CaY2Se4 (Imma), Cl substituting for Se (4-fold site), 1 in 32 by DFT (r2SCAN) => unit-cell parameter a 8.270 Å, b 8.298 Å, c-axis lattice parameter 11.52 Å, ⟨d⟩ from the doped site to its 4 NNs 2.936 Å, ΔV/V (per-atom volumes) -0.414 %
PbBa3O5 (P-43m, No. 215) by DFT (PBEsol) => calculated electronic band gap 0.6 eV
TaCs2Cl6 (P-3m1, No. 164) by DFT (r2SCAN) => bulk modulus B 15 GPa
TaRbP2O8 (C2/m, No. 12), V_P⁰ defect, 36-atom cell by DFT (r2SCAN) => average outward displacement of the defect's nearest neighbors -0.200 Å, largest host-atom relaxation distance 2.151 Å
Ni2B (I4/mcm), S substituting for B, 1 in 8 by DFT (PBEsol) => electronic density of states near the Fermi level (within about 0.4 eV) 0.602 states/eV per atom
tetragonal Pb3O4 by r2SCAN+rVV10 => formation energy -1.2 eV/atom [observed: formation enthalpy = -176 kcal/mol, or -1.09 eV/atom (298 K)]
TiMnIrSn (F-43m) by r2SCAN+rVV10 => electron effective mass m* 0.67 m₀
SnZr3, (001) thin film, about 10 Å thick, with Ge for the outermost Sn by MGGAC => workfunction 4.0 eV
LaYIrGa (Amm2), (010) surface, 8.3 Å film by DFT (r2SCAN) => workfunction 2.8 eV
MoVSi(10-10) (P-62m, No. 189), 5.7 Å film by r2SCAN+SOC (remark: doubtful: it includes the strain energy of another functional's geometry) => γ_surf 2.6 J/m2
CuGaSi2O6 (R3), neutral O vacancy (next to 1 Cu and 2 Si), 40-atom cell, from the pure elements by hybrid DFT (HSE06) (remark: doubtful: it includes the strain energy of another functional's geometry) => E_f 4.7 eV
Zn4MgSe4Te (Cm, No. 8), Li_i⁰ defect, 30-atom cell, from the pure elements by SCAN+rVV10 (remark: doubtful: it includes the strain energy of another functional's geometry) => E_f 0.7 eV
Au2AgPt3Mg6Ba3 (Fmm2, No. 42) by hybrid DFT (HSE06) => formation energy -0.7 eV/atom
Cu3AsS2Se2 (Fmm2, No. 42) by r2SCAN+rVV10 => electronic density of states near the Fermi level (within about 0.4 eV) 0.274 states/eV per atom
In3CuAgAu (C2/m, No. 12) by hybrid DFT (HSE06) => electronic density of states near the Fermi level (within about 0.4 eV) 0.281 states/eV per atom
Mg4CsPAs2 (P4/mmm, No. 123), Cs_i⁰ defect, 32-atom cell by DFT (PBEsol) => largest host-atom relaxation distance 1.698 Å
MnNiN2 (I-42d), Zn substituting for Ni, 1 in 8 by optB88-vdW => electronic density of states near the Fermi level (within about 0.4 eV) 0.697 states/eV per atom
Ti3HfC2As2 (P3m1, No. 156) by DFT (PBEsol) => elastic constant C33 305.2 GPa, elastic constant C44 155.2 GPa, Poisson's ratio (Voigt–Reuss–Hill average) 0.303, longitudinal wave speed c_L in a polycrystal 6.155 km/s, shear sound speed (polycrystalline) 3.271 km/s, Debye temperature from elastic constants 456.4 K
Pd4Sr2Ge3Si (P-4m2, No. 115) by DFT (r2SCAN) => electronic density of states near the Fermi level (within about 0.4 eV) 0.479 states/eV per atom
Rb2TeN2 (C2/c), neutral Rb vacancy, 30-atom cell by hybrid DFT (HSE06) => calculated largest E_g near the Fermi energy 2.484 eV, calculated energy gap between occupied and unoccupied states 0.000 eV, net magnetic moment of the simulation cell (spin only) 1 μB, maximum local spin moment 0.275 μB
Y8GeAs3Te3 (R-3m), neutral H interstitial, 30-atom cell, from the pure elements by r2SCAN+SOC (remark: doubtful: it includes the strain energy of another functional's geometry) => E_f -0.6 eV
GaAlBN3 (P21, monoclinic), Zn substituting for B, 1 in 6 by r2SCAN+D3(BJ) (remark: doubtful: it includes the strain energy of another functional's geometry) => ΔE_sub 4.3 eV
AgNaF2(010) (R-3m, No. 166), 9.8 Å film by hybrid DFT (HSE06) => electron affinity χ 2.9 eV
SnTiBa2O6 (Fm-3m, No. 225), Se_O defect, 1 in 24 by evGW0@PBEsol => calculated largest E_g near the Fermi energy 4.223 eV, calculated energy gap between occupied and unoccupied states 4.223 eV